Computed values

Bis(ethylcyclopentadienyl)ruthenium adsorbed on a full inhibitor layer of phenol (bound by phenol + OH* → C6H5O* + H2O; 4.1 per nm²), less one molecule per cell, on a-SiO$_2$ with a surface OH coverage of 4.1 per nm² (1.45 nm² supercell) was studied in transition-state theory on r²SCAN+rVV10 (remark: not checked against measurements; one patch of a glass that a learned potential made; the slab has a lower form; with estimated vibrations), where its Arrhenius activation energy E$_a$,des for desorption of the intact molecule, T = 250 °C equals 0.80 eV, its log10 of the attempt frequency for molecular desorption in s⁻¹ at 250 °C equals 18.2, its decadic logarithm of the molecular desorption rate constant in s⁻¹ at 150 °C equals 8.7, its decadic logarithm of the molecular desorption rate constant in s⁻¹ at 250 °C equals 10.6 and its decadic logarithm of the molecular desorption rate constant in s⁻¹ at 350 °C equals 11.8.
MoCl5 adsorbed on a full inhibitor layer of ethanol (bound by EtOH + OH* → C2H5O* + H2O; 3.4 per nm²), less one molecule per cell, on model native oxide of W: a-WO$_3$, 4.1 OH nm⁻² (1.46 nm² supercell) was studied in transition-state theory on HSE06-D3(BJ)//r²SCAN+rVV10 (remark: not checked against measurements; one patch of a glass that a learned potential made; with estimated vibrations), where its Arrhenius activation energy E$_a$,des for desorption of the intact molecule, T = 400 °C equals 1.07 eV, its decadic logarithm of the molecular desorption rate constant in s⁻¹ at 250 °C equals 7.3, its decadic logarithm of the molecular desorption rate constant in s⁻¹ at 400 °C equals 9.7 and its decadic logarithm of the molecular desorption rate constant in s⁻¹ at 550 °C equals 11.1.
Tris(acetylacetonato)ruthenium adsorbed on bare Cu(111) (1.48 nm² cell) was studied in transition-state theory on r²SCAN+rVV10 (remark: a lower, reacted state exists), where its Arrhenius activation energy E$_a$,des for desorption of the intact molecule, T = 250 °C equals 1.17 eV, its log10 of the attempt frequency for molecular desorption in s⁻¹ at 250 °C equals 21.0, its decadic logarithm of the molecular desorption rate constant in s⁻¹ at 150 °C equals 7.1, its decadic logarithm of the molecular desorption rate constant in s⁻¹ at 250 °C equals 9.8, its decadic logarithm of the molecular desorption rate constant in s⁻¹ at 350 °C equals 11.6 and its decadic logarithm of the molecular desorption rate constant in s⁻¹ at 450 °C equals 12.9.
Within transition-state theory on optB88-vdW//r²SCAN+rVV10, H2 adsorbed on a full inhibitor layer of pivalic acid (bound by tBuCOOH → C5H9O2* + ½ H2; 3.8 per nm²) on bare Ru(0001) (1.57 nm² cell) (remark: r2SCAN+rVV10 missed its lab check on layers' densities and losses; a bond of the adsorbed molecule is much longer than in the gas) is found to have an Arrhenius activation energy E$_a$,des for desorption of the intact molecule, T = 250 °C of 0.34 eV, a decadic logarithm of the molecular desorption rate constant in s⁻¹ at 150 °C of 10.8, a decadic logarithm of the molecular desorption rate constant in s⁻¹ at 250 °C of 11.6, a decadic logarithm of the molecular desorption rate constant in s⁻¹ at 350 °C of 12.2 and a decadic logarithm of the molecular desorption rate constant in s⁻¹ at 450 °C of 12.5.
Within transition-state theory on optB88-vdW//r²SCAN+rVV10, diethylzinc adsorbed on a full inhibitor layer of aniline (bound by aniline + OH* → C6H6N* + H2O; 4.2 per nm²) on a-HfO$_2$ with a surface OH coverage of 6.7 per nm² (1.19 nm² supercell) (remark: not checked against measurements; one patch of a glass that a learned potential made; with estimated vibrations) is found to have an Arrhenius activation energy E$_a$,des for desorption of the intact molecule, T = 250 °C of 0.57 eV, a decadic logarithm of the molecular desorption rate constant in s⁻¹ at 150 °C of 10.2, a decadic logarithm of the molecular desorption rate constant in s⁻¹ at 250 °C of 11.5 and a decadic logarithm of the molecular desorption rate constant in s⁻¹ at 350 °C of 12.4.
Within transition-state theory on r²SCAN+rVV10, pentakis(dimethylamido)tantalum adsorbed on a full inhibitor layer of aniline (bound by aniline → C6H6N* + ½ H2; 2.7 per nm²), less one molecule per cell, on bare W(110) (1.48 nm² cell) (remark: not checked against measurements; with estimated vibrations) is found to have an Arrhenius activation energy E$_a$,des for desorption of the intact molecule, T = 250 °C of 1.02 eV, a log10 of the attempt frequency for molecular desorption in s⁻¹ at 250 °C of 19.6, a decadic logarithm of the molecular desorption rate constant in s⁻¹ at 150 °C of 7.5, a decadic logarithm of the molecular desorption rate constant in s⁻¹ at 250 °C of 9.8 and a decadic logarithm of the molecular desorption rate constant in s⁻¹ at 350 °C of 11.4.
Within transition-state theory on rev-vdW-DF2//r²SCAN+rVV10, MoCl5 adsorbed on a full inhibitor layer of (dimethylamino)trimethylsilane (bound by SiMe3(NMe2) + H* → SiC3H9* + C2H7N; 2.7 per nm²), less one molecule per cell, on amorphous MoO$_3$ with an OH density of 4.1 nm⁻², as a model of native Mo oxide (1.46 nm² supercell) (remark: not checked against measurements; one patch of a glass that a learned potential made; with estimated vibrations) is found to have an Arrhenius activation energy E$_a$,des for desorption of the intact molecule, T = 400 °C of 0.88 eV, a decadic logarithm of the molecular desorption rate constant in s⁻¹ at 250 °C of 8.8, a decadic logarithm of the molecular desorption rate constant in s⁻¹ at 400 °C of 10.8 and a decadic logarithm of the molecular desorption rate constant in s⁻¹ at 550 °C of 12.0.
Bis(ethylcyclopentadienyl)ruthenium adsorbed on a full inhibitor layer of ethanethiol (bound by EtSH → C2H5S* + ½ H2; 5.0 per nm²), less one molecule per cell, on bare TiN(100) (1.78 nm² cell) was studied in transition-state theory on r²SCAN+rVV10 (remark: not checked against measurements; with estimated vibrations), where its Arrhenius activation energy E$_a$,des for desorption of the intact molecule, T = 250 °C equals 0.86 eV, its log10 of the attempt frequency for molecular desorption in s⁻¹ at 250 °C equals 18.2, its decadic logarithm of the molecular desorption rate constant in s⁻¹ at 150 °C equals 8.0, its decadic logarithm of the molecular desorption rate constant in s⁻¹ at 250 °C equals 10.0 and its decadic logarithm of the molecular desorption rate constant in s⁻¹ at 350 °C equals 11.3.
Within transition-state theory on ωB97M-V//r²SCAN+rVV10, tricarbonyl(trimethylenemethane)ruthenium adsorbed on a full inhibitor layer of octylphosphonic acid (bound by OctPO3H2 + NH2* → PC8H18O3* + NH3; 4.3 per nm²), less one molecule per cell, on amorphous Si$_3$N$_4$ surface with 4.3 NH$_2$ nm⁻² and 4.3 NH nm⁻² (1.16 nm² supercell) (remark: not checked against measurements; energies may be too low, as the slab itself rearranged; one patch of a glass that a learned potential made; the reference layer relaxed to a lower form; the slab has a lower form; with estimated vibrations) is found to have an Arrhenius activation energy E$_a$,des for desorption of the intact molecule, T = 250 °C of 0.67 eV, a decadic logarithm of the molecular desorption rate constant in s⁻¹ at 150 °C of 9.6, a decadic logarithm of the molecular desorption rate constant in s⁻¹ at 250 °C of 11.1 and a decadic logarithm of the molecular desorption rate constant in s⁻¹ at 350 °C of 12.1.
HfCl4 adsorbed on hydroxylated rutile SnO$_2$(110) (4.7 terminal and 4.7 bridging OH per nm²) (1.29 nm² supercell) was studied in transition-state theory on optB88-vdW//r²SCAN+rVV10 (remark: not checked against measurements; sensitive to the slab's thickness), where its Arrhenius activation energy E$_a$,des for desorption of the intact molecule, T = 250 °C equals 1.57 eV, its decadic logarithm of the molecular desorption rate constant in s⁻¹ at 150 °C equals -2.0, its decadic logarithm of the molecular desorption rate constant in s⁻¹ at 250 °C equals 1.6, its decadic logarithm of the molecular desorption rate constant in s⁻¹ at 350 °C equals 4.0 and its decadic logarithm of the molecular desorption rate constant in s⁻¹ at 450 °C equals 5.7.
MoO2Cl2 adsorbed on OH/H-terminated Si$_{0.5}$Ge$_{0.5}$(100) (Si-OH and Ge-H on every dimer, alternating from side to side along the row) (1.22 nm² supercell) was studied in transition-state theory on optB88-vdW//r²SCAN+rVV10 (remark: not checked against measurements; a lower, reacted state exists; one random arrangement of the alloy), where its Arrhenius activation energy E$_a$,des for desorption of the intact molecule, T = 250 °C equals 0.81 eV, its decadic logarithm of the molecular desorption rate constant in s⁻¹ at 150 °C equals 8.0, its decadic logarithm of the molecular desorption rate constant in s⁻¹ at 250 °C equals 9.9, its decadic logarithm of the molecular desorption rate constant in s⁻¹ at 350 °C equals 11.1 and its decadic logarithm of the molecular desorption rate constant in s⁻¹ at 450 °C equals 12.0.
Within transition-state theory on rev-vdW-DF2//r²SCAN+rVV10, MoOCl4 adsorbed on bare NiAl(110) (0.92 nm² cell) (remark: not checked against measurements) is found to have an Arrhenius activation energy E$_a$,des for desorption of the intact molecule, T = 250 °C of 2.68 eV, a decadic logarithm of the molecular desorption rate constant in s⁻¹ at 150 °C of -14.8, a decadic logarithm of the molecular desorption rate constant in s⁻¹ at 250 °C of -8.7, a decadic logarithm of the molecular desorption rate constant in s⁻¹ at 350 °C of -4.6 and a decadic logarithm of the molecular desorption rate constant in s⁻¹ at 450 °C of -1.6.
Within transition-state theory on rev-vdW-DF2//r²SCAN+rVV10, aniline adsorbed on bare Si-Co-Si-terminated CoSi$_2$(111) surface (1.10 nm² supercell) (remark: not checked against measurements) is found to have an Arrhenius activation energy E$_a$,des for desorption of the intact molecule, T = 250 °C of 0.91 eV, a decadic logarithm of the molecular desorption rate constant in s⁻¹ at 150 °C of 7.0, a decadic logarithm of the molecular desorption rate constant in s⁻¹ at 250 °C of 9.1, a decadic logarithm of the molecular desorption rate constant in s⁻¹ at 350 °C of 10.5 and a decadic logarithm of the molecular desorption rate constant in s⁻¹ at 450 °C of 11.5.
Within transition-state theory on optB88-vdW//r²SCAN+rVV10, (ethylcyclopentadienyl)(pyrrolyl)ruthenium adsorbed on bare Pt(111) (1.07 nm² cell) (remark: not checked against measurements; a lower, reacted state exists; its electronic state is in doubt) is found to have an Arrhenius activation energy E$_a$,des for desorption of the intact molecule, T = 250 °C of 2.01 eV, a decadic logarithm of the molecular desorption rate constant in s⁻¹ at 150 °C of -5.5, a decadic logarithm of the molecular desorption rate constant in s⁻¹ at 250 °C of -0.9, a decadic logarithm of the molecular desorption rate constant in s⁻¹ at 350 °C of 2.2 and a decadic logarithm of the molecular desorption rate constant in s⁻¹ at 450 °C of 4.4.
Tetrakis(dimethylamido)hafnium adsorbed on a full inhibitor layer of aniline (bound by aniline + OH* → C6H6N* + H2O; 3.3 per nm²) on hydroxylated (0001) face of hexagonal La$_2$O$_3$ at an areal OH density of 10.0 nm⁻² (1.20 nm² supercell) was studied in transition-state theory on r²SCAN+rVV10 (remark: not checked against measurements; the slab has a lower form; the surface has many forms, and lower ones may exist; with estimated vibrations), where its Arrhenius activation energy E$_a$,des for desorption of the intact molecule, T = 250 °C equals 0.67 eV, its log10 of the attempt frequency for molecular desorption in s⁻¹ at 250 °C equals 19.1, its decadic logarithm of the molecular desorption rate constant in s⁻¹ at 150 °C equals 11.1 and its decadic logarithm of the molecular desorption rate constant in s⁻¹ at 250 °C equals 12.6.
MoO2Cl2 adsorbed on a full inhibitor layer of benzenethiol (bound by PhSH → C6H5S* + ½ H2; 2.0 per nm²) on clean Mo(110) (1.54 nm² supercell) was studied in transition-state theory on rev-vdW-DF2//r²SCAN+rVV10 (remark: not checked against measurements; the inhibitors move aside, over an unknown barrier; with estimated vibrations), where its Arrhenius activation energy E$_a$,des for desorption of the intact molecule, T = 400 °C equals 1.85 eV, its decadic logarithm of the molecular desorption rate constant in s⁻¹ at 250 °C equals 0.3, its decadic logarithm of the molecular desorption rate constant in s⁻¹ at 400 °C equals 4.3 and its decadic logarithm of the molecular desorption rate constant in s⁻¹ at 550 °C equals 6.8.
Within transition-state theory on optB88-vdW//r²SCAN+rVV10, WOCl4 adsorbed on a full inhibitor layer of aniline (bound by aniline + OH* → C6H6N* + H2O; 4.5 per nm²), less one molecule per cell, on a-Al$_2$O$_3$ with a surface OH coverage of 7.2 per nm² (1.11 nm² supercell) (remark: not checked against measurements; one patch of a glass that a learned potential made; the slab has a lower form; with estimated vibrations) is found to have an Arrhenius activation energy E$_a$,des for desorption of the intact molecule, T = 400 °C of 0.86 eV, a decadic logarithm of the molecular desorption rate constant in s⁻¹ at 250 °C of 9.4, a decadic logarithm of the molecular desorption rate constant in s⁻¹ at 400 °C of 11.2 and a decadic logarithm of the molecular desorption rate constant in s⁻¹ at 550 °C of 12.4.
Within transition-state theory on r²SCAN+rVV10, H2 adsorbed on Cu2O(100) with 5.6 bridging OH per nm² (a model of copper's native oxide), carrying the product of O-H* + Ru(EtCp)(NC4H4) → O-Ru(EtCp)* + pyrrole (1.43 nm² cell) (remark: not checked against measurements; the precursor's own reaction is doubtful) is found to have an Arrhenius activation energy E$_a$,des for desorption of the intact molecule, T = 250 °C of 0.03 eV, a log10 of the attempt frequency for molecular desorption in s⁻¹ at 250 °C of 13.2, a decadic logarithm of the molecular desorption rate constant in s⁻¹ at 150 °C of 12.8, a decadic logarithm of the molecular desorption rate constant in s⁻¹ at 250 °C of 12.9, a decadic logarithm of the molecular desorption rate constant in s⁻¹ at 350 °C of 12.9 and a decadic logarithm of the molecular desorption rate constant in s⁻¹ at 450 °C of 12.9.
Within transition-state theory on rev-vdW-DF2//r²SCAN+rVV10, Mo(CO)6 adsorbed on clean TiC(100) (1.21 nm² supercell) (remark: not checked against measurements) is found to have an Arrhenius activation energy E$_a$,des for desorption of the intact molecule, T = 250 °C of 1.10 eV, a decadic logarithm of the molecular desorption rate constant in s⁻¹ at 150 °C of 6.9, a decadic logarithm of the molecular desorption rate constant in s⁻¹ at 250 °C of 9.5, a decadic logarithm of the molecular desorption rate constant in s⁻¹ at 350 °C of 11.1 and a decadic logarithm of the molecular desorption rate constant in s⁻¹ at 450 °C of 12.3.
Within transition-state theory on r²SCAN+rVV10, HfCl4 adsorbed on a full inhibitor layer of butylphosphonic acid (bound by BuPO3H2 → PC4H10O3* + ½ H2; 5.2 per nm²) on bare cubic TaN(100), distorted (1.54 nm² supercell) (remark: not checked against measurements; includes a change in the slab's buckling; the ideal slab's distortion is peculiar to this cell; with estimated vibrations) is found to have an Arrhenius activation energy E$_a$,des for desorption of the intact molecule, T = 250 °C of 0.41 eV, a log10 of the attempt frequency for molecular desorption in s⁻¹ at 250 °C of 16.5, a decadic logarithm of the molecular desorption rate constant in s⁻¹ at 150 °C of 11.5 and a decadic logarithm of the molecular desorption rate constant in s⁻¹ at 250 °C of 12.5.
Bis(ethylcyclopentadienyl)ruthenium adsorbed on a full inhibitor layer of (dimethylamino)trimethylsilane (bound by SiMe3(NMe2) + H* → SiC3H9* + C2H7N; 2.8 per nm²), less one molecule per cell, on (0001) surface of wurtzite CoO bearing 5.7 bridging OH groups per square nanometre, representing cobalt native oxide (1.40 nm² supercell) was studied in transition-state theory on optB88-vdW//r²SCAN+rVV10 (remark: not checked against measurements; this method nearly closes the oxide's gap; with estimated vibrations), where its Arrhenius activation energy E$_a$,des for desorption of the intact molecule, T = 250 °C equals 1.07 eV, its decadic logarithm of the molecular desorption rate constant in s⁻¹ at 150 °C equals 5.5, its decadic logarithm of the molecular desorption rate constant in s⁻¹ at 250 °C equals 7.9 and its decadic logarithm of the molecular desorption rate constant in s⁻¹ at 350 °C equals 9.6.
Within transition-state theory on optB88-vdW//r²SCAN+rVV10, bis(cyclopentadienyl)nickel adsorbed on Si(100)-2×1:H, with a single H on every dimer atom (1.18 nm² supercell) (remark: not checked against measurements) is found to have an Arrhenius activation energy E$_a$,des for desorption of the intact molecule, T = 250 °C of 0.54 eV, a decadic logarithm of the molecular desorption rate constant in s⁻¹ at 150 °C of 9.6, a decadic logarithm of the molecular desorption rate constant in s⁻¹ at 250 °C of 10.9, a decadic logarithm of the molecular desorption rate constant in s⁻¹ at 350 °C of 11.7 and a decadic logarithm of the molecular desorption rate constant in s⁻¹ at 450 °C of 12.2.
MoOCl4 adsorbed on Ge(100)-2×1:H, with a single H on every dimer atom (1.28 nm² supercell) was studied in transition-state theory on HSE06-D3(BJ)//r²SCAN+rVV10 (remark: not checked against measurements; an electron probably moves on adsorption; its electronic state is in doubt), where its Arrhenius activation energy E$_a$,des for desorption of the intact molecule, T = 250 °C equals 1.08 eV, its decadic logarithm of the molecular desorption rate constant in s⁻¹ at 150 °C equals 3.3, its decadic logarithm of the molecular desorption rate constant in s⁻¹ at 250 °C equals 5.8, its decadic logarithm of the molecular desorption rate constant in s⁻¹ at 350 °C equals 7.5 and its decadic logarithm of the molecular desorption rate constant in s⁻¹ at 450 °C equals 8.6.
Within transition-state theory on ωB97M-V//r²SCAN+rVV10, H2 adsorbed on hydroxylated monoclinic ZrO2(-111), with 4.5 bridging OH per nm², carrying the product of O-H* + MoO2Br2 → O-MoO2Br* + HBr (1.33 nm² cell) (remark: not checked against measurements) is found to have an Arrhenius activation energy E$_a$,des for desorption of the intact molecule, T = 250 °C of 0.10 eV, a decadic logarithm of the molecular desorption rate constant in s⁻¹ at 150 °C of 12.6, a decadic logarithm of the molecular desorption rate constant in s⁻¹ at 250 °C of 12.9, a decadic logarithm of the molecular desorption rate constant in s⁻¹ at 350 °C of 13.0 and a decadic logarithm of the molecular desorption rate constant in s⁻¹ at 450 °C of 13.1.